DFT results

Compound & Symmetry & Case & Method & Remark & Result \\
\hline
methylated amorphous SiO2 (a model of SiOCH), with 2.8 Si-CH3 and 1.4 OH per nm² & - & reaction RuCpEt(CO)2 → Ru(C5H5)Et(CO)* + CO (RuCpEt(CO)2 = dicarbonyl(cyclopentadienyl)(ethyl)ruthenium) at a full inhibitor layer of acetic acid (bound by AcOH + OH* → C2H3O2* + H2O; 0.7 per nm²), 1.45 nm² cell, gas at 10 Pa & transition-state theory on optB88-vdW//r2SCAN+rVV10 & not checked against measurements; from a constrained structure, not a true saddle; one patch of a glass that a learned potential made; the slab may have a lower form; with estimated vibrations & log10 of the first-order rate constant for reaction of the adsorbed species, in s⁻¹, at 250 °C -7.7 \\
corundum-type gallium sesquioxide & - & Ti-on-Ga substitution ($\mathrm{Ti_{Ga}}$), q = +1, defect density 1×10²⁰ cm⁻³, without phonon-carrier scattering & HSE06 (partly with r2SCAN force constants) + T-matrix and Boltzmann transport & the same calculation in r2SCAN missed its lab check on dopants that give free carriers; the defect's scattering is probably a little low & κ$_L$ (⊥ c, 300 K) 13.8 W/(m K); lattice thermal conductivity along the c axis at room temperature 15.1 W/(m K) \\
surface reaction Mo(OH)* + H* = Mo* + H$_2$O* on the (321) facet of Mo & - & - & harmonic transition-state theory on r2SCAN+rVV10//rev-vdW-DF2 & the same calculation in rev-vdW-DF2 missed its lab check on barriers; the saddle is only one stage's, and another may be higher; DFT didn't follow the whole path & log10 k$_{fwd}$ (s⁻¹ per site, unit coverages) at 200 °C -7.8; log10 k$_{fwd}$ (s⁻¹ per site, unit coverages) at 300 °C -3.9; log10 k$_{fwd}$ (s⁻¹ per site, unit coverages) at 400 °C -1.3; log10 of the reverse rate coefficient in s⁻¹ per surface site at 300 °C, for unit coverages of the reacting species 10.9 \\
Al(EtCp) adsorbed on Al/Ni-terminated NiAl(110) & - & - & RPBE//rev-vdW-DF2 & the same calculation in rev-vdW-DF2 missed its lab check on binding energies & harmonic Gibbs free energy of adsorption at 10 Pa and 200 °C -0.26 eV; harmonic Gibbs free energy of adsorption at 10 Pa and 300 °C 0.01 eV; harmonic Gibbs free energy of adsorption at 10 Pa and 400 °C 0.29 eV \\
OH/H-terminated Si(100)-(2×1) (one of each per dimer, all OH on the same side of the dimer row) & - & reaction O-[C3H9Si]* + Ru(EtCp)2 → O-Ru(EtCp)* + [C3H9Si]EtCp (Ru(EtCp)2 = bis(ethylcyclopentadienyl)ruthenium) at a full inhibitor layer of (dimethylamino)trimethylsilane (bound by SiMe3(NMe2) + H* → SiC3H9* + C2H7N; 3.4 per nm²), in-plane cell area 1.18 nm² & optB88-vdW//r2SCAN+rVV10 & not checked against measurements; crowded by its periodic images; from a constrained structure, not a true saddle & activation barrier from the adsorbed state 6.69 eV \\
bare (110) face of tungsten & - & reaction Hf(NMe2)4 → Hf(NMe2)3* + NMe2* (Hf(NMe2)4 = tetrakis(dimethylamido)hafnium) at a full inhibitor layer of chlorotrimethylsilane (bound by SiMe3Cl → SiC3H9* + Cl*; 2.0 per nm²), at a gas pressure of 10 Pa, in a 1.48 nm² simulation cell & transition-state theory on r2SCAN+rVV10 & not checked against measurements; from a constrained structure, not a true saddle; the inhibitors move aside, over an unknown barrier; with estimated vibrations & log10 A (s⁻¹), reaction from the adsorbed state, 250 °C 8.2; log10 of the first-order rate constant for reaction of the adsorbed species, in s⁻¹, at 250 °C 1.1 \\
bixbyite diindium trioxide & Ia-3 & H–O defect pair ($\mathrm{H_{i}}$–$\mathrm{O_{i}}$), charge 0, spin 1/2, about C1 symmetry, nucleus: In with 7 O at 2.16 to 2.39 Å and 1 H at 2.43 Å, 2.18 Å from the atom with the most spin & hybrid DFT (HSE06) & this charge is never the stable one & C$_Q$(¹¹⁵In) 101 MHz; EFG asymmetry (V$_{xx}$ − V$_{yy}$)/V$_{zz}$ 0.76; local spin population from Voronoi analysis -0.003 electrons; site-projected net spin of s character (PAW sphere) -0.005 electrons; N$_p$↑ − N$_p$↓ in the atom's PAW sphere -0.004 electrons; d-projected spin magnetization within the atom's PAW sphere 0.003 electrons \\
H$_3$PO$_4$-induced Ge–Cl bond rupture in Ge(OH)$_3$-Cl in aqueous media & - & associative pathway, 3 additional explicit waters, etchant concentration 1 mol/L & ωB97M-V/SMD//B3LYP-D4 & this method missed its lab check & electronic energy of the entrance-channel complex relative to the separated-reactant asymptote -55.5 kJ mol⁻¹; electronic energy of transition state 1 (germanium–oxygen bond formation) referenced to the infinitely separated reactants -42.2 kJ mol⁻¹; first-intermediate (adduct) electronic energy relative to the free reactants -59.9 kJ mol⁻¹; relative electronic energy of TS2 (H transfer, separated reactants as zero) -44.3 kJ mol⁻¹; electronic energy of the adduct intermediate IM2 with respect to the separated reactants -57.3 kJ mol⁻¹; electronic energy of TS3 (Ge–Cl bond cleavage and H transfer) relative to separated reactants -35.1 kJ mol⁻¹ \\
bare W(110) versus amorphous Si3N4 with 4.3 NH2 and 4.3 NH per nm² & - & initial uptake of MoCl5 after the inhibitor pyrrole (100 Pa; a full layer wherever it stays), precursor at 10 Pa & transition-state theory on optB88-vdW//r2SCAN+rVV10 (no better than guessing on published processes) & r2SCAN+rVV10 missed its lab check on sticking probabilities; first steps on ideal surfaces, not a film's selectivity; one patch of a glass that a learned potential made; the slab has a lower form; this approach missed its lab check on selectivity; uptake on Si3N4 is rough; uptake on W(110) is rough & log10 of the relative uptake rate on W(110) versus Si$_3$N$_4$ at 250 °C 0.0; log10 of the relative uptake rate on W(110) versus Si$_3$N$_4$ at 550 °C -1.6 \\
gas-phase reaction Ti(C6H6)2 → Ti(C6H6) + C6H6 & - & - & a collision-limit estimate on ωB97M(2)//PBE0-D3(BJ) with Lindemann falloff & not checked against measurements; far from the other functionals; a ground state's spin is unsure; the products need a change of spin & common logarithm of an upper bound to k in s⁻¹ at 300 °C, N$_2$ bath gas at 100 Pa -11.7 \\
copper dialuminide & I4/mcm & vacancy-mediated migration of Si, on the Al sublattice, in a pair with one Al vacancy & optB86b-vdW on r2SCAN geometries & not checked against measurements & solute–vacancy binding energy (positive = attractive) 0.10 eV \\
gas-phase reaction InH2(iBu) → InH3 + Me2C=CH2 & - & - & ωB97M-V//PBE0-D3(BJ) & not checked against measurements & enthalpy of reaction at 298 K 82.9 kJ mol⁻¹; reaction Gibbs free energy at 298 K and 1 bar 40 kJ mol⁻¹; reaction Gibbs free energy at 500 K and 1 bar 10 kJ mol⁻¹; reaction Gibbs free energy at 700 K and 1 bar -20 kJ mol⁻¹ \\
oxygen-vacancy–fluorine complex near the interface of an amorphous HfO$_2$ film on amorphous InGaZnO$_4$ & - & a-InGaZnO$_4$ side of interface 1, d = 1.0 Å & hybrid DFT (HSE06) & one site in one model & total spin magnetization in charge state 0 1 μ_B; closest-neighbor bond length of the F atom, to Hf, charge state 0 2.066 angstrom; IAO charge on the fluorine atom (q = 0) -0.55 e; largest Hirshfeld atomic magnetic moment, on In, in charge state 0 0.37 μ_B \\
V + Pb system (two neutral atoms in free space) & - & interaction energy as a fraction of the bare internuclear repulsion, lowest state identified & scalar-relativistic r2SCAN & not checked against measurements; r2SCAN's free V atom has a configuration that isn't the lowest in CCSD(T); lacks spin-orbit coupling, which matters here & screening function at an interatomic distance of 1.6 Å 0.000951; screening function at an interatomic distance of 1.8 Å 0.000417; screening function at an interatomic distance of 2 Å 0.000123; screening function at an interatomic distance of 2.2 Å -2.35e-05; screening function at an interatomic distance of 2.4 Å -0.000110 \\
L12 Rh$_3$Ta & - & relaxed using the r2SCAN functional & LAK + Boltzmann transport with a constant mean free path & the same calculation in r2SCAN missed its lab check & ordinary low-field Hall coefficient R$_H$ at 295 K (negative for electrons) 1.02 ×10⁻¹⁰ m³/C \\
amorphous oxide with a metal composition of In:Ga:Zn = 1:3:2 & - & O atom (bonded to 2 In and 1 Ga; 3.56 Å from the defect) at interstitial H (charge -1; as a hydroxyl; nearest metals Zn at 2.5 Å, In at 2.7 Å, Ga at 2.8 Å, In at 2.8 Å and In at 3.0 Å) & DFT (r2SCAN) & not checked against measurements; a learned potential made the glass; metals trap two of the electrons, and in HSE06 such forms are almost never as stable as charge +1; includes a lasting rearrangement of the glass; without the cell's charged background, about 0.2 eV higher per unit of positive charge; with the core hole its sign may differ & initial-state ΔBE(O 1s) vs. the O mean in the defect-free film 0.00 eV; O 1s binding energy shift in the initial-state approximation, relative to the same atom without the defect 0.14 eV \\
oxidative reaction between the HO$_2$⁻ ion and the Ge–H bond of Ge(SiH$_3$)F$_2$–H (model cluster for SiGe) in aqueous medium & - & pathway other than the lowest located, oxidation via two or more elementary steps, 3 additional waters treated explicitly, 1 molar etchant & r2SCAN-D4/SMD//B3LYP-D4 & this method missed its lab check; ωB97M-V's barriers for Ge and SiGe are far above those from measured etch rates & Δ‡G at 25 °C (greatest increase from the reactants or any preceding local minimum) 66.7 kJ mol⁻¹ \\
copper & Fm-3m & foreign W atom on the (111) crystal face, W_ad bound to the close-packed B-step with a triangular microfacet, one adatom per 7.6 Å step length, non-reconstructed (332) vicinal slab, 11.7 Å terraces & r2SCAN+rVV10 on rescaled PBEsol geometries & - & local magnetic moment on W 2.0 μ_B \\
Pca2₁ Hf$_{0.5}$Zr$_{0.5}$O$_2$ with 6.25% Sc on cation sites, compensated by vacancies on 1.56% of O sites & - & (111) epitaxial film, +2% biaxial strain, alloy modeled by one Hf$_{15}$Zr$_{15}$Sc$_2$O$_{63}$ SQS, polarization reversal of 32 formula units along the lowest path found without constraints & r2SCAN+rVV10 & not checked against measurements; the path passes a structure below both polar states & energy barrier for polarization reversal 24.3 meV per formula unit \\
reaction in which HF$_2$⁻, accompanied by NH$_4$⁺, splits the Si–N bond of the silicon nitride model fragment Si(NHSiH$_3$)$_2$F-NHSiH$_3$ in an aqueous medium & - & 3 more waters included explicitly, 1 mol dm⁻³ etchant with its components already associated, proceeds associatively & r2SCAN-D4/SMD//B3LYP-D4 & this method missed its lab check; ωB97M-V's Si-N barriers are far below those from measured etch rates & Δ‡G at 25 °C (greatest increase from the reactants or any preceding local minimum) 40.1 kJ mol⁻¹; log10(k$_{Eyring}$/s⁻¹) per bond at 25 °C with 1 mol/L pre-associated etchant 5.8 \\
cubic scandium sesquioxide & Ia-3 & Li interstitial ($\mathrm{Li_{i}}$) & DD-RSH-CAM & a lower state may be missing; the carriers may be the host's own; the host's gap may be too wide; this method missed its lab check & E(0/+) - E$_{VBM}$ 6.44 eV; E$_{CBM}$ - E(0/+) 0.83 eV \\
(001)-oriented polar orthorhombic Hf$_{0.5}$Zr$_{0.5}$O$_2$ (space group Pca2_1) between short-circuited (111)-oriented rhodium electrodes & - & film thickness 8 cation planes, chemically ordered alloy, face-centered cubic rhodium strained in-plane to match the film, atomically sharp interfaces, single-domain state, P measured from cubic fluorite & LDA on r2SCAN+rVV10 geometries & not checked against measurements; the electrode is strained by up to 5.4% & normal component of the electric field within the film (negative if directed against the polarisation) 1.3 MV/cm \\
gas-phase dissociative ionization e⁻ + WOCl4(NCMe) → WOCl3(NCMe)⁺ + Cl + 2 e⁻ & - & NCMe: acetonitrile & B2GP-PLYP-D3(BJ)//ωB97X-D3(BJ) & not checked against measurements & thermodynamic threshold (T = 0 K) 10.01 eV \\
gas-phase dissociative ionization e⁻ + TaMeCl → TaMe + Cl⁺ + 2 e⁻ & - & - & B2GP-PLYP-D3(BJ)//ωB97X-D3(BJ) & not checked against measurements; a ground state's spin is unsure & thermodynamic threshold (T = 0 K) 17.68 eV \\